Computed values

## bare Mo(110), surface Mo atom (bonded to 10 Mo, and to O and C of the adsorbate; level with the adsorbate-free surface's top heavy atom; one of 2 alike) beside intact adsorbed RuCpEt(CO)2, coverage 0.89 per nm²
r2SCAN+rVV10 results
lower end of the Mo–Mo bond-length range: 2.62 Å
largest bond length d(Mo–Mo): 3.18 Å
Mo–O(ads) bond length: 2.18 Å
Mo–C(ads) bond length: 2.23 Å